Computed values

| compound | space group | theory | formation energy [eV/atom] |
|---|---|---|---|
| MnV2O4 | Fd-3m | r²SCAN | -2.48 |